formula & symmetry & case & theory & remark & result \\
\hline
La4PtNi2Pd & Pmm2 & - & PET-OMat-S (machine-learned potential) & - & transverse sound velocity v$_{t}$ of the polycrystalline aggregate 1.227 km s⁻¹; elastic Debye temperature θ$_{D}$ 142.8 K \\
KNaZnSe2 & C2/c & (001) surface, 5.4 Å film & LDA & doubtful: it includes the strain energy of another functional's geometry & surface energy per unit area 0.44 J/m^2 \\
IrRhZnGa & F-43m & (110) surface, 4.2 Å film & rev-vdW-DF2 & - & electronic density of states near the Fermi level (within about 0.2 eV) 1.038 states/eV per atom \\
Cd8SSeTe6 & Cm & neutral Te vacancy (site 5 of 6), 32-atom cell & GW (G₀W₀@r²SCAN) & - & computed max. energy gap near E$_{F}$ 1.332 eV; computed HOMO-LUMO energy gap ΔE$_{HL}$ 1.332 eV \\
GeLaTi & P4/nmm, #129 & - & MACE-MPA-0 (machine-learned potential) & - & formation enthalpy -0.64 eV/atom \\
TaVAl6 & P4/mmm & Ti substituting for Ta, 1 in 4 & r²SCAN & - & energy of substitution -0.31 eV \\
Cd$_{5}$S$_{7}$Zn$_{2}$ & P1, #1 & Al$_\text{Cd}$ (site 5 of 5), 1 in 10 & HSE06 & - & computed max. energy gap near E$_{F}$ 2.179 eV; computed HOMO-LUMO energy gap ΔE$_{HL}$ 0.000 eV \\
AsAu$_{2}$PSr$_{2}$ & P$\bar{6}$m2, #187 & V$_\text{Au}^{×}$ (next to 3 As), 24-atom cell, from the pure elements & MACE-MPA-0 (machine-learned potential) & - & formation energy 0.61 eV \\
HfNi$_{2}$Si$_{3}$Ti$_{2}$ & Pm, #6 & - & WC & - & electronic density of states near the Fermi level (within about 0.4 eV) 0.829 states/eV per atom \\
Cr$_{2}$K$_{2}$O$_{8}$Sr & R$\bar{3}$m, #166 & V$_\text{O}^{×}$ (2-fold site), 52-atom cell & r²SCAN & - & total magnetic moment per cell 2 μ_B \\
Al$_{4}$Ga$_{3}$N$_{7}$ & C2/m, #12 & V$_\text{Ga}^{×}$ (site 2 of 2), 42-atom cell, from the pure elements & BEEF-vdW & doubtful: it includes the strain energy of another functional's geometry & formation energy 4.11 eV \\
GaAlB2As4 & Amm2 & Zn substituting for Ga, 1 in 4 & HSE06 & doubtful: it includes the strain energy of another functional's geometry & energy of substitution 0.64 eV \\
NiPdSb & F$\bar{4}$3m, #216 & (110) facet, 4.1 Å film & HSE06 & - & computed bandgap 0.00 eV \\
Sr2Pt4Zn3Al & P-4m2 & neutral Zn vacancy (4-fold site), 40-atom cell, from the pure elements & r²SCAN & - & formation energy 1.53 eV \\
NiCu5 & Amm2 & (010) surface, 6.3 Å film & vdW-DF2 & - & computed bandgap 0.00 eV \\
HfTi4C2N3 & R3m & neutral Ti vacancy (site 4 of 4), 40-atom cell, from the pure elements & PBEsol & - & formation energy 6.63 eV \\
MgMnPtRh & - & slab cut parallel to the (110) plane, about 9 Å thick & HSE06 & - & electronic density of states near the Fermi level (within about 0.2 eV) 0.250 states/eV per atom; DOS spin polarization near E$_{F}$ -19.90 %; maximum spin magnetic moment on a single atom 4.395 μ_B \\
ScIn3Si4O14 & R-3m & - & rSCAN & - & effective mass of electrons 0.36 mₑ \\
MgO$_{4}$SiZn & C2/m, #12 & V$_\text{Mg}^{×}$ (site 1 of 2), 28-atom cell & PBEsol & - & total magnetic moment per cell 1.921 μ_B; maximum spin magnetic moment on a single atom 0.177 μ_B \\
Ni$_{5}$Pd & P$\bar{3}$m1, #164 & (10$\bar{1}$0) facet, 6.6 Å film & vdW-DF2 & doubtful: it includes the strain energy of another functional's geometry & surface energy per unit area 1.52 J/m^2 \\
Ag$_{3}$CuI$_{4}$ & I$\bar{4}$2m, #121 & V$_\text{Ag}^{×}$ (site 2 of 2), 32-atom cell & r²SCAN & - & mean outward displacement of first-shell atoms from the defect site -0.141 angstrom; maximum host-atom displacement 0.149 angstrom \\
MgSnSr$_{2}$ & Fm$\bar{3}$m, #225 & (110) facet, 14.2 Å film & HSE06 & - & WF 3.05 eV \\
La$_{2}$LuO$_{6}$Y & P2$_{1}$/c, #14 & V$_\text{O}^{×}$ (site 3 of 3), 40-atom cell, from the pure elements & r²SCAN & - & formation energy 6.95 eV \\
AlAs$_{4}$In$_{6}$P$_{3}$ & Cm, #8 & - & HSE12s & - & electronic density of states near the Fermi level (within about 0.4 eV) 0.366 states/eV per atom \\